Calculated properties

formula  case  functional  remark  mean length of the stretching bonds [Å]
α-cristobalite SiO2(101) surface with 4.9 single silanol groups per nm²  band of the Hf-O stretch of OH bonded to Hf (the higher in wavenumber of 2 such; one mode per cell) at the reacting site after the step O-HfCl2(OH)* + H2O → O-HfCl(OH)2* + HCl (earlier: HfCl4 binds at O-H and loses Cl as HCl, then H2O replaces the grafted group's Cl with OH, releasing HCl), 1.6 nm² per periodic cell  rev-vdW-DF2  the product may have lower forms  1.905